With HSE06 ΔSCF on r2SCAN+rVV10 geometries, we obtain for a C atom (in C5HF6O2; bonded to 3 F and C; one of 2 alike) of reacted hexafluoroacetylacetone (enol) (split into C5HF6O2 (on Al) and H (on O)) on clean α-Al2O3(0001) (adsorbed at a surface density of 0.73 × 10¹⁴ per cm²) (remark: not checked against measurements; other products may be lower; less sure, as electrons probably drifted into a level that the hole pulls down) a C 1s BE shift relative to the free Hhfac molecule (C bonded to 3 F and C), 2-atom average of -0.88 eV.
With r2SCAN + Landauer transport, we obtain for the all-(111) fcc Cu/rock-salt TaN/fcc Cu junction with 7 atomic planes of N-terminated TaN (stack listed bottom to top, 13:9:13 surface unit cells, maximum strain 1.5%, twist between close-packed rows of successive crystals 14° then 14°, leads aligned) (remark: this method missed its lab check on sharp joins of pure metals; an idealized interface; a form of nearly equal energy has another resistance; sensitive to the Fermi level; a layer is distorted or partly rebuilt) an area-specific resistance of 22.6 fΩ m², a ⟨R⟩, average electron reflection probability of 96.2 % and an areal Landauer conductance of 0.04250 ×10¹⁵ S/m².
Calculations on the complex formed by germanium on the yttrium site and silicon on the yttrium site in C-type O3Y2 (charge +2, on the Y site with 6 O at 2.25 to 2.33 Å, atom: Ge with 4 O at 1.78 to 1.82 Å, part of the defect) with r2SCAN ΔSCF (remark: such values missed their lab check) yield a Ge 2p BE shift referenced to the germanium-on-yttrium defect with charge +1 of 0.07 eV, an initial-state component of the Ge 2p XPS chemical shift, referenced to germanium substituting for yttrium in the +1 charge state of 0.04 eV and a final-state screening term in ΔEB(Ge 2p) relative to Ge_Y(q = +1) of 0.03 eV.
With HSE06-D3(BJ), we obtain for the band of the antisymmetric Si-O stretch of O bonded to two Si (one mode per cell) at the reacting site after the step O-H* + SiMe3(NMe2) → O-SiMe3* + HNMe2 on α-cristobalite SiO2(101) with a single-silanol density of 4.9 nm⁻² (in-plane cell area of 1.6 nm²) (remark: such values missed their lab check in r2SCAN+rVV10; the product may have lower forms) a harmonic frequency of 1106 cm-1.